Simulation summary

[PBEsol] orthorhombic CaMn2NP (#63), (1 0 0) facet, thickness t = 7.1 Å: density of states within about 0.2 eV of the Fermi level = 0.648 states/eV per atom, largest spin moment on one atom = 1.920 μB
[PET-OMat-S (machine-learned potential)] orthorhombic Hf3Ru4Ge (#47), aluminum-for-germanium substitution, 1/4 substitution: substitution energy = -1.0 eV